rev-vdW-DF2 run on amorphous SiO2 surface with 4.1 OH groups per nm², band of the Si-O stretch of OH bonded to Si (mixed with the Si-O stretch of O bonded to Hf and Si; the higher in wavenumber of 2 such; one mode per cell) at the reacting site after the step O-H* + O-HfI3* → (O)2HfI2* + HI (earlier: HfI4 binds at O-H and loses I as HI), lateral cell size 1.5 nm² (remark: not checked against measurements; one small patch, and a learned potential made the glass; the product may have lower forms) finished: I_IR per cell (E ⊥ surface) = 82 km/mol
optB88-vdW//rev-vdW-DF2 run on the reaction 9 Cu(P(CH3)3)(acac)(g) + 9 [Al(CH3)2Cl]2(g) → Cu9Al4(s) + 9 Al(acac)Cl2(g) + 5 Al(CH3)3(g) + 9 P(CH3)3(g) + 21 CH3(g), acac: acetylacetonate (remark: this method missed its lab check, putting depositions too far uphill) finished: ZPE-uncorrected reaction energy (electronic energies only) = 27.05 eV, Gibbs reaction energy at 200 °C, all gases at 1 bar each = 7.24 eV, Gibbs reaction energy at 300 °C, all gases at 1 bar each = 3.68 eV, Gibbs reaction energy at 400 °C, all gases at 1 bar each = 0.19 eV
hybrid DFT (HSE06) run on β-Ga2O3 [C2/m], Be on Ga's site next to Fe on Ga's site, charge -1, spin 5/2, on the Ga site with 4 O at a mean 1.84 Å and the Ga site with 6 O at a mean 2.00 Å, about C1 symmetry, nucleus: Ga with 6 O at 1.92 to 2.18 Å, 2.94 Å from the atom with the most spin (remark: the isotropic part lacks core polarization) finished: ⁶⁹Ga isotropic hyperfine coupling = 5.15 MHz, ⁶⁹Ga anisotropic hyperfine parameter b (A∥ = a + 2b) = 0.76 MHz
transition-state theory with Eckart tunneling on r2SCAN-D4//ωB97X-D3(BJ) run on the gas-phase ligand exchange ScCl3 + SiF4 → ScCl2F + SiClF3 (remark: not checked against measurements; part of the path wasn't followed, so the barrier may be higher) finished: log₁₀[k_∞(100 °C)/(cm³ molec⁻¹ s⁻¹)] = -14.8, log₁₀[k_∞(200 °C)/(cm³ molec⁻¹ s⁻¹)] = -14.7, log₁₀[k_∞(300 °C)/(cm³ molec⁻¹ s⁻¹)] = -14.6, log₁₀[k_∞(400 °C)/(cm³ molec⁻¹ s⁻¹)] = -14.4
rev-vdW-DF2 run on amorphous InGaZnO4 surface with 6.9 OH groups per nm², band of the skeletal bend at Si bonded to Cl, two O and Si (mixed with the symmetric Si-Cl stretch of Cl bonded to Si; one mode per cell) at the reacting site after the step O-Si(SiCl3)Cl2* + H2O → O-Si(SiCl3)Cl(OH)* + HCl (earlier: Si2Cl6 binds at O-H and loses Cl as HCl; SiCl3 = trichlorosilyl), lateral cell size 1.2 nm² (remark: such values missed their lab check in r2SCAN+rVV10; one small patch, and a learned potential made the glass; the product may have lower forms) finished: vibrational frequency in the harmonic approximation = 401 1/cm
LAK run on substitutional N on the O site in the Mo(110)/m-HfO2(010)/Mo(110) metal–insulator–metal stack, interface 1, m-HfO2 side, 4.4 Å from the electrode's surface plane, site bonded to 3 Hf, 9.4×10¹³ /cm² (remark: one site in one model; only its sign was checked against measurements) finished: change in electron barrier height, ΔΦ_B,n (positive = higher EWF) = 0.28 eV
HSE06 on r2SCAN geometries run on a-InGaO (In:Ga = 1:5), Ga atom (bonded to 4 O; 3.60 Å from the defect) at an O vacancy holding one H (charge +1; as H on metal; the missing O was bonded to 1 In and 2 Ga; nearest metals Ga at 1.7 Å, In at 2.2 Å, Ga at 2.8 Å, Ga at 3.0 Å and Ga at 3.3 Å) (remark: such values missed their lab check; a learned potential made the glass; includes a lasting rearrangement of the glass) finished: ⁷¹Ga QCC (C_Q) = -22.7 MHz
DFT (r2SCAN) run on amorphous Ga-Zn oxide (Ga:Zn = 5:1), O atom (bonded to 2 Ga and 1 Zn; 3.69 Å from the defect) at an O vacancy holding two H (charge +2; as one H on metal and a hydroxyl; the missing O was bonded to 3 Ga; nearest metals Ga at 1.8 Å, Ga at 1.8 Å, Ga at 2.5 Å, Ga at 3.3 Å and Ga at 3.4 Å) (remark: not checked against measurements; a learned potential made the glass; without the cell's charged background, about 0.2 eV higher per unit of positive charge; with the core hole its sign may differ) finished: O 1s XPS binding energy shift (initial-state approximation) referenced to the mean of all O sites in the defect-free film = 0.41 eV, defect-induced initial-state shift in the O 1s binding energy of the same atom = 0.26 eV
transition-state theory on RPBE run on Pd monomer at an A step (square microfacet) on Co(0001) (remark: the same calculation in r2SCAN+rVV10 missed its lab check on barriers) finished: per-path rate constant for hopping along the foot of the step at 25 °C = 1.9e+06 s⁻¹, per-path rate constant for hopping along the foot of the step at 100 °C = 3.3e+07 s⁻¹, per-path rate constant for hopping along the foot of the step at 250 °C = 8.5e+08 s⁻¹, per-path rate constant for hopping along the foot of the step at 400 °C = 5.1e+09 s⁻¹
r2SCAN+rVV10 on rev-vdW-DF2 geometries run on clean rutile TiO2(110) slab, ordered monolayer of the phosphonic acid C10H6F17O3P (R-PO(OH)2 → RPO3H* + H*, R = 1H,1H,2H,2H-perfluorodecyl, H* on a surface anion), areal density 2.09 nm⁻², 2-molecule supercell (remark: this kind of calculation missed its lab check; sensitive to the slab's thickness; such changes were mostly too negative) finished: work function shift relative to the uncoated surface, from the vacuum potential step in the absence of band bending = -0.07 eV
hybrid DFT (HSE06) run on zinc-blende CdTe [F-43m], Na on Cd's site next to a vacancy of Cd, in its lowest form at each charge (remark: not checked against measurements) finished: ΔV_rel (q = -1, E_F = E_V) = -15.6 Å3, relaxation volume (charge state -1, electron reservoir at the CBM) = -29.4 Å3, (dE_f/dε_∥)_min over orientations, (001) biaxial strain, tension positive, q = -1, E_F = E_VBM = -6 meV/%, biaxial strain coefficient of the defect formation energy ((001) plane, tensile positive), highest value over all orientations, charge state -1, Fermi energy at the valence-band edge = 94 meV/%, dE_f/dε for uniaxial stress ∥ [110] (ε > 0 in tension, q = -1, E_F = E_VBM, min. over orientations) = -4 meV/%, maximum strain derivative of the defect formation energy over orientations, uniaxial tension along [110], charge state -1, Fermi level at the VBM = 78 meV/%
rev-vdW-DF2//r2SCAN+rVV10 run on H-terminated Ge(111) (one H per surface Ge atom), etch step F2(g) → F (on a further Ge) + F (on the site's own Ge), with the surface's Ge-Ge and Ge-Ge (the named bond) parted, and Ge-H formed (the first reaction of F2 near the Ge-Ge back bond of (*Ge)3GeH), periodic slab with a lateral area of 1.25 nm² (remark: not checked against measurements) finished: ΔE (separated reactants → product) = -4.23 eV